[HSE06 ΔSCF on r2SCAN+rVV10 geometries] hydroxylated anatase TiO2(001) slab with 4.7 terminally bound OH per nm² of surface, surface O atom (bonded to H and Ti, and to Ga of the adsorbate; donating an H bond to O; 0.1 Å below the adsorbate-free surface's top heavy atom) beside the adsorbed product of the step O-H* + GaMe3 → O-GaMe2* + CH4, areal coverage of 0.78 per square nanometer (remark: its lab check passed, but had no case like this; the real surface's full reconstruction is left out; the product may have lower forms): EB(O 1s) (adsorbate-free surface E_vac = 0, calibrated to one experimental line) = 536.83 eV, O 1s CLS relative to the substrate component = 1.07 eV
[HSE06 ΔSCF on r2SCAN+rVV10 geometries] hydroxylated wurtzite ZnO(0001) (5.6 bridging OH/nm²), surface O atom (bonded to Zn, and to Si of the adsorbate; accepting an H bond from O; 0.6 Å above the adsorbate-free surface's top heavy atom) beside reacted SiH2Cl2 (split into ClH2Si (on O) and Cl (on Zn)), areal coverage of 0.92 per square nanometer (remark: its lab check passed, but had no case like this; the slab has an unscreened polarization field; the slab's own field lowers the top's lines by roughly 0.2 eV against the substrate's; other products may be lower): EB(O 1s) (adsorbate-free surface E_vac = 0, calibrated to one experimental line) = 533.86 eV, O 1s CLS relative to the substrate component = 0.75 eV
[r2SCAN ΔSCF on r2SCAN+rVV10 geometries] hydroxylated alpha-phase Al2O3 (0001) with 15.3 × 10¹⁴ bridging OH groups per cm², surface O atom (bonded to 2 Al, and to Al of the adsorbate; accepting an H bond from O; 0.1 Å above the adsorbate-free surface's top heavy atom) beside the adsorbed product of the step O-AlEt2* + H2O2 → O-AlEt(OEt)* + H2O (earlier: AlEt3 monomer binds at O-H and loses Et as C2H6), areal coverage of 0.73 per square nanometer (remark: its lab check passed, but had no case like this; the product may have lower forms): EB(O 1s) (adsorbate-free surface E_vac = 0, calibrated to one experimental line) = 534.05 eV, O 1s CLS relative to the substrate component = -0.19 eV, O 1s CLS in the initial-state approximation, relative to the substrate peak = -0.46 eV, O 1s core-level shift from the substrate line (final-state part only) = 0.27 eV
[PBEsol ΔSCF on r2SCAN+rVV10 geometries] OH-terminated amorphous Ta2O5 (4.7 OH nm⁻²), O atom (in C4H13N2OTi; bonded to H and Ti; donating an H bond to O) of the adsorbed product of the step O-Ti(NMe2)3* + H2O → O-Ti(NMe2)2(OH)* + HNMe2 (earlier: Ti(NMe2)4 binds at O-H and loses NMe2 as HNMe2), areal coverage of 0.79 per square nanometer (remark: its lab check passed, but had no case like this; one small patch, and a learned potential made the glass; the surface is metastable, as it has a lower form; the product may have lower forms): EB(O 1s) (adsorbate-free surface E_vac = 0, calibrated to one experimental line) = 535.72 eV, O 1s CLS relative to the substrate component = 0.38 eV
[r2SCAN ΔSCF on r2SCAN+rVV10 geometries] OH-terminated amorphous InGaZnO4 (6.9 OH nm⁻²), surface O atom (bonded to Ga, and to Si of the adsorbate; 0.3 Å below the adsorbate-free surface's top heavy atom; one of 2 alike) beside the adsorbed product of the step O-H* + O-SiH(NMe2)2* → (O)2SiH(NMe2)* + HNMe2 (earlier: SiH(NMe2)3 binds at O-H and loses NMe2 as HNMe2), areal coverage of 0.86 per square nanometer (remark: its lab check passed, but had no case like this; one small patch, and a learned potential made the glass; the surface is metastable, as it has a lower form; the product may have lower forms): EB(O 1s) (adsorbate-free surface E_vac = 0, calibrated to one experimental line) = 535.57 eV, O 1s CLS relative to the substrate component = 1.03 eV, O 1s CLS in the initial-state approximation, relative to the substrate peak = -0.09 eV, O 1s core-level shift from the substrate line (final-state part only) = 1.12 eV
[r2SCAN ΔSCF on r2SCAN+rVV10 geometries] adsorbate-free Ir (111) facet, O atom (in C2CoNO3; bonded to C; O-C 1.17 Å) of reacted Co(CO)3(NO) (split into C2CoNO3 (on Ir) and CO (on Ir)), areal coverage of 0.98 per square nanometer (remark: its lab check passed, but had no case like this; other products may be lower): O 1s binding energy (referenced to the Fermi level, calibrated to one measured line) = 530.95 eV
[LAK ΔSCF on r2SCAN geometries] amorphous Al2O3 layer between (110)-oriented molybdenum electrodes with an additional 6.2 oxygen atoms per square nanometre, added O atom (bonded to 1 Al at 1.86 Å and 3 Mo at 2.08 to 2.19 Å; 1.1 Å outside the electrode's outer plane) at interstitial O (1.1 Å outside the electrode's outer plane) in a stack (remark: atoms' shifts narrowly missed their lab check; one small model of the interface; the stack has a lower, rebuilt form; the oxide's binding energies are probably too high): O 1s BE (vs. EF, calibrated to one measured line) = 530.53 eV
[HSE06 ΔSCF on r2SCAN+rVV10 geometries] clean monoclinic HfO2(-111) surface, O atom (bonded to C and Si, and to Hf of the surface; one of 3 alike) of intact adsorbed Si(OEt)4, areal coverage of 0.76 per square nanometer (remark: its lab check passed, but had no case like this): EB(O 1s) (adsorbate-free surface E_vac = 0, calibrated to one experimental line) = 537.82 eV, O 1s CLS relative to the substrate component = 2.33 eV
[PBEsol ΔSCF on r2SCAN+rVV10 geometries] hydroxylated α-cristobalite SiO2(101) (single silanols, 4.9 OH/nm²), O atom (in C3H11AlNO3; bonded to O and Al; accepting an H bond from O) of the adsorbed product of the step O-AlH2(NMe3)* + O3 → O-AlH(NMe3)(OOOH)* (earlier: AlH3(NMe3) binds at O-H and loses H as H2), areal coverage of 0.61 per square nanometer (remark: its lab check passed, but had no case like this; the product may have lower forms; less sure, as electrons probably drifted into a level that the hole pulls down): EB(O 1s) (adsorbate-free surface E_vac = 0, calibrated to one experimental line) = 538.96 eV, O 1s CLS relative to the substrate component = 1.02 eV
[r2SCAN ΔSCF on r2SCAN+rVV10 geometries] clean monoclinic ZrO2(-111) surface, O atom (in C9H21O3Ti; bonded to C and Ti, and to Zr of the surface; one of 2 alike) of reacted Ti(OiPr)4 (split into C9H21O3Ti (on O and Zr) and C3H7O (on Zr)), areal coverage of 0.56 per square nanometer (remark: its lab check passed, but had no case like this; other products may be lower): EB(O 1s) (adsorbate-free surface E_vac = 0, calibrated to one experimental line) = 536.69 eV, O 1s CLS relative to the substrate component = 1.54 eV, O 1s CLS in the initial-state approximation, relative to the substrate peak = 0.99 eV, O 1s core-level shift from the substrate line (final-state part only) = 0.55 eV
[r2SCAN ΔSCF on r2SCAN+rVV10 geometries] dimerized Si(100) (2×1) fully covered by OH/H pairs, one per dimer, with the OH groups in line along one side of the row, O atom (in a molecule with no bond to the surface; bonded to H and O; accepting an H bond from O, donating an H bond to O; one of 2 alike) of intact adsorbed H2O2, areal coverage of 0.85 per square nanometer (remark: the surface is metastable, as it has a lower form; at best metastable, as a reacted form is lower; less sure, as electrons probably drifted into a level that the hole pulls down; a charge-transfer final state, so the main line may lie higher): EB(O 1s) (adsorbate-free surface E_vac = 0, calibrated to one experimental line) = 537.59 eV
[HSE06 ΔSCF on r2SCAN+rVV10 geometries] hydroxyl-covered hexagonal La2O3(0001) bearing 10.0 OH groups per square nanometer, surface O atom (bonded to 2 La, and to Ti of the adsorbate; 0.1 Å below the adsorbate-free surface's top heavy atom) beside the adsorbed product of the step O-Ti(NMe2)3* + H2O → O-Ti(NMe2)2(OH)* + HNMe2 (earlier: Ti(NMe2)4 binds at O-H and loses NMe2 as HNMe2), areal coverage of 0.83 per square nanometer (remark: its lab check passed, but had no case like this; one of several forms of this termination; the surface is metastable, as it has a lower form; the product may have lower forms; a little less sure, as it converged slowly): EB(O 1s) (adsorbate-free surface E_vac = 0, calibrated to one experimental line) = 533.06 eV
[PBEsol ΔSCF on r2SCAN+rVV10 geometries] TiN(111) with a mixed O/OH termination (O:OH = 2:1) filling all sites of the next N layer, surface O atom (bonded to 3 Ti, and to Si of the adsorbate; 0.1 Å above the adsorbate-free surface's top heavy atom) beside the adsorbed product of the step O-H* + SiH3(NiPr2) → O-SiH3* + HNiPr2, areal coverage of 1.08 per square nanometer (remark: its lab check passed, but had no case like this; an idealized termination; the product may have lower forms): O 1s binding energy (referenced to the Fermi level, calibrated to one measured line) = 531.96 eV
[HSE06 ΔSCF on r2SCAN+rVV10 geometries] pristine Cu2O(111), O atom (bonded to C, and to Cu of the surface) of intact adsorbed HCOOH, areal coverage of 0.81 per square nanometer (remark: its lab check passed, but had no case like this; another termination may be more stable; the surface is metastable, as it has a lower form; partly dissociated, with a bond stretched by over 18%; includes a rearrangement of the slab): EB(O 1s) (adsorbate-free surface E_vac = 0, calibrated to one experimental line) = 537.78 eV, O 1s CLS relative to the substrate component = 2.11 eV
[PBEsol ΔSCF on r2SCAN+rVV10 geometries] adsorbate-free Al (111) facet, O atom (bonded to Ru) of intact adsorbed RuO4, areal coverage of 0.91 per square nanometer (remark: its lab check passed, but had no case like this; at best metastable, as a reacted form is lower; a charge-transfer final state, so the main line may lie higher): O 1s binding energy (referenced to the Fermi level, calibrated to one measured line) = 529.98 eV
[PBEsol ΔSCF on r2SCAN+rVV10 geometries] OH/H-terminated AlN(10-10) (one OH on each top-layer Al, one H on each top-layer N), surface O atom (bonded to Al, and to W of the adsorbate; level with the adsorbate-free surface's top heavy atom) beside the adsorbed product of the step O-H* + WF6 → O-WF5* + HF, areal coverage of 1.08 per square nanometer (remark: its lab check passed, but had no case like this; the surface is metastable, as it has a lower form; the product may have lower forms): EB(O 1s) (adsorbate-free surface E_vac = 0, calibrated to one experimental line) = 536.96 eV